monoclinic HfO₂, complex formed by a niobium substitutional on hafnium and an oxygen vacancy, charge -1, spin 1, on the O site with 4 Hf at a mean 2.20 Å, about C1 symmetry, nucleus: Nb with 6 O at 2.12 to 2.26 Å, part of the defect and with the most spin by r2SCAN on HSE06 geometries -> net spin on the atom (in its Voronoi cell) 1.429 electrons